Compound & Symmetry & System & Functional & Remark & Substitution energy E_sub [eV] \\
\hline
MoWS4 & P-6m2 & Cl substituting for S (next to 3 W), 1 in 16 & LDA & doubtful: it includes the strain energy of another functional's geometry & 1.34 \\
Cd2Cl3Br & No. 156 & Se at the Br position (Se_Br), 1 in every 4 substituted & PBE+D3(BJ) & - & 2.37 \\
TiSiC2 & No. 160 & Sc at the Ti position (Sc_Ti), biaxially strained by -1% in the ordered crystal's own (0001) plane, 1 out of 16 & GGA-PBE & doubtful: it includes the strain energy of another functional's geometry & 1.65 \\
Ga5P2As3 & No. 160 & Si at the As position (Si_As) (site 2 of 3), 1 in every 12 substituted & r2SCAN+D3(BJ)-ATM & doubtful: it includes the strain energy of another functional's geometry & 1.58 \\
InGaAl2O6 & No. 146 & Si at the Al position (Si_Al) (site 2 of 2), 1 in every 8 substituted & vdW-DF-C09 & doubtful: it includes the strain energy of another functional's geometry & 2.84 \\
BP & No. 160 & Si at the P position (Si_P), 1 in every 25 substituted & LDA & doubtful: it includes the strain energy of another functional's geometry & 1.46 \\
Mg4SSeTe2 & Amm2 & Br substituting for S, 1 in 4 & PET-OMat-S+D3(BJ) (machine-learned potential) & - & 1.00 \\
Ba3HfZr2O9 & P4/mmm & Sr substituting for Ba (site 1 of 2), 1 in 6 & GGA-PBE & - & 0.07 \\
HfTiS2Se2 & No. 156 & As at the S position (As_S) (next to 3 Hf), 1 in every 8 substituted & r²SCAN & doubtful: it includes the strain energy of another functional's geometry & 2.72 \\
TlGaTeSe & No. 40 & As at the Se position (As_Se) (site 2 of 2), 1 in every 8 substituted & r²SCAN & - & 1.87 \\
ThSiO4 & I41/amd & La substituting for Th, 1 in 8 & GGA-PBEsol & - & 3.63 \\
BaPtSi3 & No. 107 & Ca at the Ba position (Ca_Ba), 1 in every 5 substituted & PET-MAD-S 1.6 (machine-learned potential) & - & -0.02 \\
BaZn2P2 & No. 139 & As at the P position (As_P), 1 in every 10 substituted & r²SCAN & - & 0.03 \\
Li2TaNbO6 & R3 & Zr substituting for Ta, 1 in 4 & GGA-PBEsol & - & 1.59 \\
Cd2Zn3S3Te2 & R3m & Cl substituting for Te (site 2 of 2), 1 in 8 & r2SCAN+D3(BJ)-ATM & doubtful & 0.47 \\
LiPtGa2 & Fm-3m & Sn substituting for Ga, 1 in 16 & MACE-MPA-0 (machine-learned potential) & - & 0.70 \\
Al2GaB3N3P3 & No. 189 & Pb at the Al position (Pb_Al), 1 in every 6 substituted & r2SCAN+D3(BJ) & doubtful: it includes the strain energy of another functional's geometry & 4.66 \\
In5P2As3 & No. 8 & Pb at the In position (Pb_In) (next to 3 As and 1 P), 1 in every 15 substituted & r²SCAN & - & 1.48 \\
B2 AlNi & Pm-3m & Ge substituting for Al, 1 in 16 & PET-OMat-S (machine-learned potential) & - & 1.07 \\
wurtzite BN & - & S at the N position (S_N), 1 in every 36 substituted & r2SCAN+rVV10 & - & 9.07 \\
fluorite-type AuIn2 & - & Pd at the Au position (Pd_Au), 1 in every 8 substituted & GGA-PBE & doubtful & -0.39 \\
Ni2HfTiO6 & No. 146 & Cr at the Ni position (Cr_Ni) (site 2 of 2), 1 in every 8 substituted & GGA-PBE & - & -2.09 \\
Ge3Si & No. 31 & In at the Si position (In_Si), 1 in every 8 substituted & PET-OMAD-S (machine-learned potential) & - & 0.59 \\
Si2CGe & No. 186 & B at the C position (B_C), 1 in every 8 substituted & GGA-PBE & - & -1.29 \\
InGa2N3 & P3m1 & Ge substituting for In (site 2 of 2), 1 in 6 & GGA-PBEsol & - & -0.58 \\
HfTiGe2Si2 & No. 22 & Mn at the Ti position (Mn_Ti), 1 in every 6 substituted & MACE-MPA-0 (machine-learned potential) & - & 1.63 \\
TiW3Al2C2 & P3m1 & Mo substituting for W (site 2 of 3), 1 in 12 & GGA-PBEsol & - & -0.42 \\
Hf2CSn MAX phase & - & B at the C position (B_C), 1 in every 8 substituted & r²SCAN & doubtful & 0.75 \\
Cd4S3Se & R-3m & As substituting for S (site 2 of 2), 1 in 12 & r²SCAN & doubtful: it includes the strain energy of another functional's geometry & 2.27 \\
TiSi & No. 65 & In at the Si position (In_Si), +0.8% biaxial strain in the (010) plane, 1/16 doping & GGA-PBEsol & - & 1.33 \\
TiPtSi & No. 62 & In at the Si position (In_Si), 1 in every 8 substituted & optB88-vdW & doubtful: it includes the strain energy of another functional's geometry & 2.19 \\
PtPdNi2Si4 & No. 6 & Au at the Pt position (Au_Pt), 1 in every 4 substituted & r²SCAN & doubtful: it includes the strain energy of another functional's geometry & 2.11 \\